First-principles data

GaF3(01-12) with an extra GaF3 formula unit, added Ga atom (originally bonded to 6 F) carrying 3 CH3 (the surface has 3 F fewer), 2.01 nm² cell by r²SCAN+rVV10 (remark: a state may be metastable) → atomic charge of Ga from Bader analysis 1.43 e, Σq_Bader over the ligands -0.98 e, displacement of the Ga atom toward the vacuum 1.29 Å, shortest surface bond of the Ga atom 1.98 Å, number of remaining Ga–surface bonds 1
bare (010) surface of β-Ga2O3, top Ga atom (originally bonded to 3 O) carrying 3 Me2amd (the surface has 3 H on its O atoms; Me2amd = N,N'-dimethylacetamidinate), 1.37 nm² cell by r²SCAN+rVV10 (remark: a state may be metastable; crowded by its periodic images; the surface is metastable, as it has a lower form) → atomic charge of Ga from Bader analysis 1.87 e, Σq_Bader over the ligands -1.59 e, displacement of the Ga atom toward the vacuum 1.75 Å, shortest surface bond of the Ga atom 1.85 Å, number of remaining Ga–surface bonds 2